Calculated properties

TiTaVIr in F-43m
functional: r2SCAN
shear modulus G: 96.0 GPa
elastic modulus (E): 251 GPa
Poisson ratio (ν): 0.31
ρ: 12.8 g/cm3
inverse volume compressibility: 215 GPa
universal anisotropy factor AU: 0.04

Nb2AsS10 in P2_12_12
functional: r2SCAN+rVV10
me*[100]: 0.78 mₑ
electron mass parallel to the c-axis: 0.99 mₑ
effective mass of electrons along the crystallographic b axis: 1.9 mₑ